Calculated properties

a-SiOCN containing 11 at.% H (Si$_{40}$O$_{40}$N$_{18}$C$_{10}$H$_{14}$ cell), reaction Si-O + HF → Si-F + H-O of one molecule with one Si-O bond, single reaction site picked for a low TS: breaking bond 1.63 Å, first shell of attacked Si 4 O, first shell of leaving O 2 Si, angle at leaving atom 144° / r2SCAN on r2SCAN+rVV10 geometries (remark: not checked against measurements; the glass is a bond-switching model) / energy of the molecule beside the bond before it reacts (relative to the free gas and the empty glass): -0.45 eV
organosilicate glass (SiCOH) with CH3/Si = 2/3 (Si$_{27}$C$_{18}$O$_{45}$H$_{54}$ model), reaction Si-CH3 + H2S → Si-SH + CH4 of one molecule with one Si-CH3 bond, one representative site, d(Si–C) = 1.84 Å, attacked Si bound to 3 O + 1 C, leaving C to 3 H + 1 Si, ∠Si–C–X = 111°, 111°, 111° / rev-vdW-DF2 on r2SCAN+rVV10 geometries (remark: not checked against measurements; the glass is a bond-switching model) / energy of the molecule beside the bond before it reacts (relative to the free gas and the empty glass): -0.04 eV
a-SiO$_{2}$, reaction Si-O + CH3OH → Si-OCH3 + H-O of one molecule with one Si-O bond, a single typical 1.63 Å bond between the attacked Si (bound to 4 O) and the leaving O (bound to 2 Si, bond angle 126°) / r2SCAN on r2SCAN+rVV10 geometries (remark: not checked against measurements; a learned potential made the glass) / energy of the molecule beside the bond before it reacts (relative to the free gas and the empty glass): 0.51 eV
OSG (SiCOH) with one methyl group per three Si atoms (modeled as Si$_{30}$C$_{10}$O$_{55}$H$_{30}$), reaction Si-O + HF → Si-F + H-O of one molecule with one Si-O bond, a single typical 1.62 Å bond between the attacked Si (bound to 4 O) and the leaving O (bound to 2 Si, bond angle 132°) / r2SCAN on r2SCAN+rVV10 geometries (remark: not checked against measurements; the glass is a bond-switching model) / energy of the molecule beside the bond before it reacts (relative to the free gas and the empty glass): -0.35 eV
hydrogenated amorphous silicon carbonitride (SiCN:H) with 39% H (modelled as Si36N22C28H54), reaction Si-N + H2O → Si-OH + H-N of one molecule with one Si-N bond, at one 1.77 Å bond picked for a low transition state, with the attacked Si bonded to 2 N and 2 C, and the leaving N to 1 H and 2 Si at angles of 116° and 118° to the bond / r2SCAN+rVV10 (remark: not checked against measurements; the glass is a bond-switching model) / energy of the molecule beside the bond before it reacts (relative to the free gas and the empty glass): -0.44 eV
borophosphosilicate glass with three B and two P to 14 Si (modelled as Si28B6P4O75), reaction P-O + H2O → P-OH + H-O of one molecule with one P-O bond, at one 1.58 Å bond picked for a low product, with the attacked P bonded to 4 O, and the leaving O to 1 P and 1 Si at an angle of 122° to the bond / r2SCAN on r2SCAN+rVV10 geometries (remark: not checked against measurements; the glass is a bond-switching model) / energy of the molecule beside the bond before it reacts (relative to the free gas and the empty glass): -0.42 eV
amorphous SiO$_{2}$ with one OH group per six Si atoms (Si$_{36}$O$_{75}$H$_{6}$ model), reaction Si-O + HCl → Si-Cl + H-O of one molecule with one Si-O bond, single reaction site picked for a low TS: breaking bond 1.61 Å, first shell of attacked Si 4 O, first shell of leaving O 2 Si, angle at leaving atom 140° / r2SCAN on r2SCAN+rVV10 geometries (remark: not checked against measurements; the glass is a bond-switching model) / energy of the molecule beside the bond before it reacts (relative to the free gas and the empty glass): -0.22 eV
organosilicate glass (SiCOH) with CH3/Si = 1 (Si$_{22}$C$_{22}$O$_{33}$H$_{66}$ model), reaction Si-O + NH3 → Si-NH2 + H-O of one molecule with one Si-O bond, one bond chosen as representative, 1.63 Å long, coordination 3 O + 1 C at the attacked Si and 2 Si at the leaving O, angle at that O 148° / rev-vdW-DF2 on r2SCAN+rVV10 geometries (remark: not checked against measurements; the glass is a bond-switching model) / energy of the molecule beside the bond before it reacts (relative to the free gas and the empty glass): 0.03 eV